Calculations on PbCd2Sn2Te5 (Cm, no. 8) with PBEsol (remark: doubtful: the cell and its end members may not have kept one structure) yield an energy of mixing from PbSn4Te5 and PbCd4Te5 in the I4/m structure of 2.685 meV/atom.